ordered Mg0.5Cd0.5PtIn (P-4m2, tetragonal), +2% biaxial (001) strain at constant perpendicular cell length / rMS-RPBEl / calculated band-gap energy 0.00 eV
MgCu2GeS2Te2 (Fmm2, orthorhombic), lattice parameters set to Cu2CdGeS2Te2 values / r²SCAN / calculated band-gap energy 0.45 eV
CuPd2Mg (Fm-3m, cubic) / MS0 / density of states N(E) averaged over approximately E_F ± 0.2 eV 0.178 states/eV per atom / mean Fermi speed 9.491 10⁵ m/s
Zn4PbS3Se2 (C2/m, monoclinic) / PBEsol / enthalpy of formation -0.49 eV/atom
GaRh2BaAs (I4mm, tetragonal), -1% biaxial strain parallel to (100) / PBEsol / average volume per atom 20.2 A^3/atom
LiKGeF6 (P312, trigonal) / PBEsol / elastic tensor component C33 42.04 GPa / elastic tensor component C44 15.17 GPa / ν_VRH 0.285 / longitudinal wave velocity of the polycrystalline aggregate 4.066 km/s / transverse elastic wave velocity in the polycrystal 2.228 km/s / elastic-constant Debye temperature T_D 303.2 K
Sr2Mg2Pd2SnGe3 (C2) / r²SCAN / density of states N(E) averaged over approximately E_F ± 0.4 eV 0.377 states/eV per atom / highest Γ-point phonon frequency of the simulation cell 284.6 1/cm / mixing energy relative to SrMgPdGe2 and SrMgPdSn2 in the I-4m2 structure 5.223 meV/atom
CuSrGe (P63/mmc, hexagonal), -0.8% biaxial strain parallel to (11-20) / HSE06 / average volume per atom 23.6 A^3/atom
TiSiC2 (Cm) / CAM-B3LYP / calculated minimum direct band gap 5.072 eV
AuLuO2 (P63/mmc, hexagonal) / r²SCAN / minimum optical phonon frequency ω_min at the Γ point (imaginary modes negative) 21.52 1/cm / mean clamped-ion dielectric constant 5.443 / mean long-wavelength refractive index 2.333
Sn2Ir2Zn (P-3m1, trigonal), lattice parameters set to MgIr2Sn2 values / r²SCAN / density of states N(E) averaged over approximately E_F ± 0.2 eV 0.412 states/eV per atom
GaSrB2O6 (R-3, rhombohedral) / SevenNet-0 (machine-learned potential) / average volume per atom 11.7 A^3/atom